Computed values

With DFT (PBEsol), we obtain for Co4Cu (Cm) (ε_[100] = -2%, uniaxial) a calculated band gap of 0.0 eV. Calculations on LaFeO3 (R3m) with revTPSS yield a net moment of 0.0 μB per atom. When LaFeO3 (orthorhombic perovskite, Pnma) is measured, the saturation moment per atom is 0.0088 μB (single crystal, in a saturating field, weak ferromagnetic moment of canted antiferromagnet, bulk). With PBE+D3(BJ), we obtain for ZrCl4 (P2/c) (external pressure of 1.5 GPa) (remark: doubtful) a hole mass (harmonic mean over directions) of 1.456 m_e. With DFT (PBE), we obtain for ZrSiO4 (F222) a density of 2.635 g/cm³, a mean distance to the nearest neighbour of 1.741 Å, a lattice constant a of 5.133 Å, a lattice constant b of 10.77 Å, a lattice constant c of 16.73 Å and a mean distance from the Zr site to its 4 nearest neighbours of 1.963 Å. As measured, ZrSiO4 (zircon, I41/amd) has a density of 4.7 g/cm³ (mineral). With DFT (PBEsol), we obtain for hcp Al (P63/mmc) (started as hcp) a density of states within about 0.2 eV of the Fermi level of 0.410 states/eV per atom, a mean Fermi velocity of 15.03 10⁵ m/s, a shear modulus (Hill average) of 23.03 GPa, a Young's modulus (Hill average) of 63.01 GPa and an energy relative to the fcc structure of 36.21 meV/atom. Measurements on Al (Fm-3m) find a Young's modulus of 70 GPa (thin rod). Measurements on Al (fcc, Fm-3m) find a shear modulus of 25 GPa (298 K). With GW (G0W0 from PBE), we obtain for LiBaP (P-62m) (biaxially strained by +2.4% in the (0001) plane) a calculated band gap of 1.4 eV. Calculations on Zr2VWMn4 (R-3m) with DFT (PBEsol) yield a volume of 14 Å³ per atom. With DFT (PBEsol), we obtain for InMnO3 (P63/mmc) (-0.8% biaxial strain in the (0001) plane) (remark: not the ground state) a strain normal to the (0001) plane of 0.720 %.